Computed values

PBEsol ΔSCF on r²SCAN+rVV10 geometries run on clean W(110) surface, C atom (in C6H15O3Si; bonded to 2 H, O and C; C-O 1.43 Å, C-C 1.51 Å) of reacted Si(OEt)4 (split into C6H15O3Si (on W) and C2H5O (on W)), coverage 0.88 per nm² (remark: its lab check passed, but had no case like this; other products may be lower; the hole is probably overscreened in this small cell) finished: EB(C 1s) (EF = 0, calibrated to one experimental line) = 286.46 eV
optB88-vdW//r²SCAN+rVV10 run on disordered RuO2 layer on Ru(0001), with 3.8 OH per nm² (a model of ruthenium's native oxide), reaction O-[C4H12NSi]* + MoCl5 → O-MoCl4* + [C4H12NSi]Cl* at a full inhibitor layer of bis(dimethylamino)dimethylsilane (bound by SiMe2(NMe2)2 + H* → SiC4H12N* + C2H7N; 1.9 per nm²), less one molecule per cell,, 1.57 nm² cell (remark: not checked against measurements; a lower path may exist; from a constrained structure, not a true saddle; its electronic state is in doubt; one patch of a glass that a learned potential made) finished: ETS − E(separated reactants) = 2.18 eV, activation barrier relative to the adsorbed state = 5.16 eV
DFT-r2SCAN run on PtAl2 [Fm-3m], cleavage on the (111) plane, fluorite-type structure, cut between atomic planes 1.70 Å apart, with Al outermost on both sides (remark: not checked against measurements) finished: ideal work of separation to form two surfaces relaxed with (1×1) periodicity = 2.57 J m⁻², rigid W_sep (both faces together, unrelaxed) = 2.80 J m⁻², maximum traction under rigid separation = 18.6 GPa, separation δ at maximum traction = 0.51 Å, rigid decohesion energy per bond crossing the cleavage plane = 0.53 eV
DD-RSH-CAM run on wurtzite indium mononitride [P6_3mc], molybdenum incorporated on the indium sublattice (Mo_In) finished: nearest-neighbor Mo-N distance (charge state +3) = 1.85 Å, off-center distance of the Mo dopant, charge state +3 = 0.01 Å
RPBE//r²SCAN+rVV10 run on clean 2×1 surface of pseudomorphic Si0.75Ge0.25(001) with the Si in-plane lattice parameter (in-plane strain −1.0%), reaction SiH3CH3(g) → SiH2CH3* + H* (dissociative adsorption; SiH2CH3 goes to the Ge atom and H to the Si atom) at the two atoms of one dimer (bare Si and bare Ge), 2.36 nm² cell (remark: not checked against measurements; one random arrangement of the alloy) finished: adsorption energy of the reactant before it reacts (negative values mean binding) = 0.07 eV, reaction energy with the separated reactants as the zero of energy, to the product = -1.20 eV
PBE0-D3(BJ) run on gaseous In(mmp), mmp: 1-methoxy-2-methyl-2-propoxo finished: molecular dipole moment = 2.91 D, energy of the highest occupied molecular orbital = -6.12 eV, theoretical ΔE_HOMO-LUMO = 5.10 eV, ZPE correction to the electronic energy = 414.5 kJ mol⁻¹, standard entropy S° at 298 K = 427 J/(mol K), strongest IR band position (harmonic) = 1007 1/cm
rev-vdW-DF2 run on CH3O adlayer on Mo/Si-terminated t-MoSi2(110), 1.25 nm² cell (remark: not checked against measurements; the surface itself rearranges; may be far too high, as forms that rebuild the surface were set aside) finished: average formation energy ΔE_form per adsorbed species at 12.0 adsorbates/nm², with gaseous CH4, H2O and H2 as references = 0.97 eV
r²SCAN+rVV10 run on OH-terminated amorphous SiO2 (4.1 OH nm⁻²), loss peak (mostly the umbrella of CH3 bonded to C) in the infrared difference spectrum (after less before, reacting groups only, field normal to the surface, 20 cm-1 line width) of the step O-H* + O-Hf(NEtMe)3* → (O)2Hf(NEtMe)2* + HNEtMe (earlier: Hf(NEtMe)4 binds at O-H and loses NEtMe as HNEtMe), 1.5 nm² cell (remark: such values missed their lab check in r2SCAN+rVV10; one small patch, and a learned potential made the glass; the product may have lower forms) finished: vibrational frequency in the harmonic approximation = 1383 1/cm
optB88-vdW//rev-vdW-DF2 run on reaction Mo((CH3)3CN)2(N(CH3)2)2(g) + 3 CH3CH(CH3)OH(g) → Mo(s) + 3 CH3C(CH3)O(g) + 4 CH3NCH2(g) + 4 CH4(g) (remark: this method missed its lab check, putting depositions too far uphill) finished: electronic reaction energy ΔEr = 4.14 eV, Gibbs free energy change at 200 °C for gaseous reactants and products each at 1 bar = -1.92 eV, Gibbs free energy change at 300 °C for gaseous reactants and products each at 1 bar = -3.03 eV, Gibbs free energy change at 400 °C for gaseous reactants and products each at 1 bar = -4.12 eV
transition-state theory on rev-vdW-DF2//r²SCAN+rVV10 run on a-TiO2 with a surface OH coverage of 4.1 per nm², tetrakis(dimethylamido)hafnium adsorbed on a full inhibitor layer of ethanol (bound by EtOH + OH* → C2H5O* + H2O; 4.1 per nm²), less one molecule per cell,, 1.46 nm² cell, gas at 10 Pa (remark: not checked against measurements; one patch of a glass that a learned potential made; with estimated vibrations) finished: lg θeq for molecular adsorption at 250 °C, with no reactions considered = -6.6
DFT-r2SCAN run on β-gallia, interstitial manganese diffusion, path: the lowest for long-range travel along one line, charge +2 (remark: a rival form or path lies close; the supercell may bias an open shell's anisotropy; not checked against measurements) finished: lowest principal component of the activation elastic dipole tensor, transition state minus the orientation average of the ground state (positive if the crystal expands) = -17.5 eV, intermediate principal component of the activation elastic dipole, saddle point minus orientation-averaged ground state (positive if it expands the crystal) = -3.4 eV, highest principal value of the activation elastic dipole tensor (saddle point minus orientation-averaged ground state, positive for expansion) = 5.9 eV
ωB97M-V//PBE0-D3(BJ) run on gas-phase reaction RhCp(vtms)(CO) → RhCp(CO) + SiMe3(vinyl), vtms: vinyltrimethylsilane (remark: not checked against measurements; a ground state's spin is unsure) finished: bond dissociation enthalpy at 298 K = 194.2 kJ mol⁻¹, Gibbs free energy of reaction at 298 K and 1 bar = 133 kJ mol⁻¹, Gibbs free energy of reaction at 500 K and 1 bar = 90 kJ mol⁻¹, Gibbs free energy of reaction at 700 K and 1 bar = 48 kJ mol⁻¹
DFT-r2SCAN run on Mo segregated at the Σ5 (210)[001] symmetric tilt grain boundary in fcc Cu, substituting for Cu 1.7 Å from the boundary plane, one solute atom per 0.86 nm² (remark: this method missed its lab check) finished: segregation energy relative to a substitutional site in bulk Cu (negative = favorable segregation) = -0.34 eV
DFT-r2SCAN run on As substituting for Si at the coincidence interface of C54 TiSi2(001) with bcc Ta(110), one solute atom per 1.18 nm², matched at 6:15 surface cells, rotated by 10.7°, Ta strained by 1.6% and 0.2%, with a the shortest axis and c the longest (remark: this method missed its lab check; an idealized interface, with no sites tried inside the Ta; the conductor would break within itself first) finished: change in Griffith work of interfacial separation per solute atom (Rice-Wang, negative if embrittling), solute on the TiSi2 fracture surface = -0.67 eV, solute-induced change in the work of separation per unit area, with the solute left on the TiSi2 fracture surface = -0.09 J m⁻²
LAK on r²SCAN geometries run on GaAs (F-43m) with Si on 6.25% of the As sites (1.4×10²¹ cm⁻³), periodic array of neutral dopants, at the undoped r2SCAN lattice, no spin-orbit coupling (remark: not checked against measurements) finished: band velocity at the Fermi surface normalized to the undoped band's (corrected for the dopant array's band folding) = 1.02, Bloch character of the unfolded band at the Fermi energy = 83 %, fraction of the band's weight on silicon at the Fermi surface = 8.1 %, wavefunction weight of the undoped band on the replaced atom at kF = 4.4 %
DFT-HSE06 run on interstitial H in a stack of amorphous HfO2 and amorphous SiO2 between TiN(001) electrodes with 1.7 more O per nm², 10.9 Å from the electrode's outer plane at interface 1 (with the amorphous HfO2) and 1.4 Å from the boundary between the oxides, in the amorphous HfO2, 8.6×10¹³ per cm² (remark: one site in one model) finished: number of electrons donated to the metal gate by the defect, Bader partitioning = -0.52, nearest-neighbor distance of the H atom, to Hf = 1.99 Å, Bader effective charge of the H atom (negative = electrons gained) = -0.55 e